| crystal | space group | functional | result |
|---|---|---|---|
| monoclinic Li1 Se3 Ta1 | C2 | r2SCAN meta-GGA | average partial charge on lithium by Bader partitioning 0.90 e; average partial charge on tantalum by Bader partitioning 1.93 e; average partial charge on selenium by Bader partitioning -0.94 e |
| MnFe4Ru | F-43m | r2SCAN meta-GGA | average partial charge on manganese by Bader partitioning 0.68 e; average partial charge on iron by Bader partitioning -0.01 e; average partial charge on ruthenium by Bader partitioning -0.63 e |